With band alignment (HSE06, as a correction to r²SCAN+rVV10), we obtain for the (0001) facet of lithium niobite (LiNbO2) a margin for making hydrogen at pH 7 by HSE06 of 5.05 eV, a margin for making oxygen at pH 7 by HSE06 of -3.87 eV and a limiting margin for splitting neutral water by HSE06 at the most stable face of -3.87 eV.
Calculations on a Cu2ZnGeTe3S(1 3 0) slab (Cm) with band alignment (HSE06, as a correction to r²SCAN+rVV10) yield a margin for making hydrogen at pH 7 by HSE06 of -0.25 eV, a margin for making oxygen at pH 7 by HSE06 of -0.34 eV and a limiting margin for splitting neutral water by HSE06 at the most stable face of -0.34 eV.
Calculations on a KNdCdTe3(1 0 0) slab (Cmcm) (atoms: as cut, against: water) with band alignment (HSE06, as a correction to r²SCAN+rVV10) (remark: a learned potential puts a cut that couldn't be used 0.06 J/m² lower) yield a margin for making hydrogen at pH 7 by HSE06 of 1.32 eV, a margin for making oxygen at pH 7 by HSE06 of -0.66 eV and a limiting margin for splitting neutral water by HSE06 of -0.66 eV.
With band alignment (HSE06, as a correction to r²SCAN), we obtain for an As2Te2S(0001) slab (R-3m) (against: water) a margin for making hydrogen at pH 7 by HSE06 of -0.02 eV, a margin for making oxygen at pH 7 by HSE06 of -0.16 eV and a limiting margin for splitting neutral water by HSE06 of -0.16 eV.